Computed values

Ca2Ir4ZnSi3 (P-4m2), using the Ca2Ir4ZnGe3 cell parameters / DFT-PBEsol / bulk modulus 124 GPa
Cs4RbCuSb2 (R-3m), +2% uniaxial strain along [1-100] / DFT-HSE06 (remark: doubtful) / hole mass (harmonic mean over directions) 0.897 m_e
In2Ga3AlAs6 (C222), -1.5% biaxial strain parallel to (001) / DFT-PBEsol / energy relative to the unstrained cell 3.555 meV/atom / mean in-plane stress, positive in tension -1.529 GPa
Co3Ir2Si5 (C2/m) / DFT-PBEsol / density of states within about 0.2 eV of the Fermi level 0.516 states/eV per atom